Computed values

compound  method  remark  thermodynamic threshold energy at 0 K [eV]
gas-phase dissociative electron attachment e⁻ + GeMe2I → GeMeI⁻ + CH3  B2GP-PLYP-D3(BJ)//ωB97X-D3(BJ)  not checked against measurements  0.49
gas-phase dissociative electron attachment e⁻ + InH2Me → InHMe + H⁻  PBE0-D3(BJ)//ωB97X-D3(BJ)  not checked against measurements  2.31
the gas-phase dissociative electron attachment e⁻ + SbMe2(NHMe) → SbMe(NHMe) + CH3⁻  ωB97M-V//ωB97X-D3(BJ)  not checked against measurements  2.40
gas-phase dissociative electron attachment e⁻ + Hf(OMe)4 → Hf(OMe)3 + OCH3⁻  r2SCAN-D4//ωB97X-D3(BJ)  not checked against measurements  3.46